DFT results

Q: What does r2SCAN give for TaAgAl (P4/nmm)?
A: The calculated density is 10.42 g/cm3, the energy relative to the most stable decomposition products is 69 meV atom⁻¹, the cohesive energy E_c is 4.96 eV atom⁻¹ and the DOS at E_F is 0.36 per eV per atom.

Task: estimate the r2SCAN+rVV10 result for 1T-tantalum carbosulfide.
Answer: calculated density 9.08 g/cm3, energy relative to the most stable decomposition products 14 meV atom⁻¹, cohesive energy E_c 7.19 eV atom⁻¹ and DOS at E_F 0.26 per eV per atom

In experiments on NdAlO3 (R-3c), the density is 6.89 g/cm³ (perovskite, from unit-cell volume).
Q: What does r2SCAN give for neodymium aluminate (NdAlO3) (R-3c)?
A: The calculated density is 6.86 g/cm3 and the energy relative to the most stable decomposition products is -74 meV atom⁻¹.

Q: What does r2SCAN+rVV10 give for CsHf4Ta2Te2Se2 (P-4m2)?
A: The calculated density is 9.07 g/cm3, the cohesive energy E_c is 5.83 eV atom⁻¹ and the DOS at E_F is 0.361 per eV per atom.